[HSE06 hybrid DFT] Zr4AuAg(101) surface [P4/mmm], 12.5 Å thick: theoretical electronic band gap = 0.00 eV
[PET-OMat-S (machine-learned potential)] Hf6FeAs2 [P-62m]: E_form = -0.61 eV per atom
[r2SCAN meta-GGA] Al5Sb3Se3 [Pmm2]: E_form = -0.56 eV per atom
[r2SCAN meta-GGA] Hf6Al2N [Fm-3m], neutral C interstitial, 36-atom cell, from the pure elements: energy of formation = -0.88 eV
[r2SCAN+SOC] Nb2VAu2 [I4/mmm], neutral Nb-on-Au antisite, 25-atom cell, from the pure elements (remark: doubtful: it includes the strain energy of another functional's geometry): energy of formation = 1.03 eV
[DFT (PBEsol)] YScIrNi [F-43m], neutral Ni-on-Ir antisite, 32-atom cell, from the pure elements: energy of formation = 1.03 eV
[DFT (PBEsol)] AgInBi [F-43m], (110) surface, 4.8 Å film (remark: doubtful): work function φ = 4.19 eV
[r2SCAN meta-GGA] ordered SnSSe0.75Te0.25 [Cm], Ga replacing Sn (site 3 of 3), sublattice concentration 1/8: a = 12.82 Å, lattice constant b = 7.649 Å, lattice parameter c = 7.540 Å, mean distance between the dopant and its 6 nearest neighbours = 2.566 Å, per-atom volume change ΔV/V0 = -2.434 %
[HSE06 hybrid DFT] RuAl6 [Cmcm], Cr replacing Ru, sublattice concentration 1/4: DOS within ~0.4 eV of EF = 0.204 states/eV per atom
[DFT (PBEsol)] Fe2Al [P-3m1]: E_form = -0.24 eV per atom
[MACE-MPA-0 (machine-learned potential)] LaZn3Si [I4mm]: lowest optical phonon frequency at Γ (imaginary shown as negative) = 72.96 cm⁻¹
[DFT (PBEsol)] CoCu2Al(010) surface [C2/m], 8.1 Å thick: work function φ = 4.17 eV